Q: What does r2SCAN+rVV10 give for CsLiCuBr4 [P-1, #2]?
A: The electron effective mass at 5° from the normal to the ac plane is 4.3 m_0, the effective electron mass at 9° to the [101] direction is 14 m_0 and the electron m* at 17° relative to the a axis is 18 m_0.

Q: What does r2SCAN meta-GGA give for KTeO2F [P21/c]?
A: The electron m* at 2° relative to the a axis is 2.7 m_0, the b-axis electron effective mass is 6.7 m_0 and the me* (2° from c*) is 17 m_0.